{"formula": "rhombohedral IrCaSr3O6", "sg": "#167", "case": "(02-21) slab, top layer O, then SrCaO (out of SrCaO2) and O", "xc": "r²SCAN", "workfunction [eV]": 2.88}
{"formula": "monoclinic indium gallium zinc oxide", "sg": "#10", "case": "nitrogen-on-oxygen substitution, an ordered alloy", "xc": "r²SCAN", "metastable (3+/2+) thermodynamic transition level above the valence band edge [eV]": 0.13}